First-principles data

1. the gas-phase dissociative ionization e⁻ + Se(NH2)(NEtMe) → Se(NH2) + NEtMe⁺ (rearranged) + 2 e⁻: PBE0-D3(BJ)//ωB97X-D3(BJ) (remark: not checked against measurements) thermochemical threshold at 0 K 7.11 eV
2. gas-phase dissociative ionization e⁻ + SnHMe2 → SnMe2⁺ + H + 2 e⁻: ωB97M-V//ωB97X-D3(BJ) (remark: not checked against measurements) thermochemical threshold at 0 K 9.61 eV
3. the gas-phase dissociative electron attachment e⁻ + SnMe2(SiH3) → SnMe2⁻ + SiH3: PBE0-D3(BJ)//ωB97X-D3(BJ) (remark: not checked against measurements) thermochemical threshold at 0 K 0.92 eV
4. gas-phase dissociative ionization e⁻ + FeCpH → FeCp + H⁺ + 2 e⁻: CCSD(T)//ωB97X-D3(BJ) (remark: not checked against measurements; a ground state's spin is unsure) thermochemical threshold at 0 K 16.73 eV
5. reaction As(O)H2(g) + e⁻ → AsH2⁺(g) + O(g) + 2e⁻: CCSD(T)//ωB97X-D3(BJ) (remark: not checked against measurements) thermochemical threshold at 0 K 12.63 eV
6. reaction ZrI2(g) + e⁻ → ZrI(g) + I⁻(g): CCSD(T)//ωB97X-D3(BJ) (remark: not checked against measurements; a ground state's spin is unsure) thermochemical threshold at 0 K 1.02 eV
7. gas-phase dissociative electron attachment e⁻ + MoO2Cl(OEt) → MoOCl(OEt) + O⁻: B2GP-PLYP-D3(BJ)//ωB97X-D3(BJ) (remark: not checked against measurements) thermochemical threshold at 0 K 5.26 eV
8. dissociative electron attachment to gas-phase GaClI2 yielding GaClI⁻ + I: B2GP-PLYP-D3(BJ)//ωB97X-D3(BJ) (remark: not checked against measurements) thermochemical threshold at 0 K -0.19 eV
9. the gas-phase dissociative ionization e⁻ + Mo(NtBu)Br2 → Mo(NtBu)Br⁺ + Br + 2 e⁻: ωB97M-V//ωB97X-D3(BJ) (remark: not checked against measurements) thermochemical threshold at 0 K 10.83 eV
10. gas-phase dissociative electron attachment e⁻ + Zn(NEtMe)2 → Zn(NEtMe) + NEtMe⁻: B2GP-PLYP-D3(BJ)//ωB97X-D3(BJ) (remark: not checked against measurements) thermochemical threshold at 0 K 2.50 eV
11. the gas-phase dissociative ionization e⁻ + AlMe(OSiH3) → AlMe + SiH3O⁺ (rearranged) + 2 e⁻: CCSD(T)//ωB97X-D3(BJ) (remark: not checked against measurements) thermochemical threshold at 0 K 10.44 eV
12. ion-pair production in the gas phase (e + SiF2Br2 → SiF2Br⁺ + Br⁻ + e): r2SCAN-D4//ωB97X-D3(BJ) (remark: not checked against measurements) thermochemical threshold at 0 K 9.21 eV
13. appearance of H⁺ from gaseous AsH2Br under electron impact (co-products: AsHBr + 2 e⁻): PBE0-D3(BJ)//ωB97X-D3(BJ) (remark: not checked against measurements) thermochemical threshold at 0 K 16.47 eV
14. gas-phase dissociative electron attachment e⁻ + BBr3(OMe2) → BBr3⁻ + Me2O: r2SCAN-D4//ωB97X-D3(BJ) (remark: not checked against measurements) thermochemical threshold at 0 K -0.55 eV
15. ion-pair production in the gas phase (e + SeS2 → SeS⁺ + S⁻ + e): r2SCAN-D4//ωB97X-D3(BJ) (remark: not checked against measurements) thermochemical threshold at 0 K 9.67 eV
16. the gas-phase dissociative ionization e⁻ + MoO2Et → MoO2⁺ + C2H5 + 2 e⁻: CCSD(T)//ωB97X-D3(BJ) (remark: not checked against measurements; some of this molecule's thresholds have a large triples correction) thermochemical threshold at 0 K 11.62 eV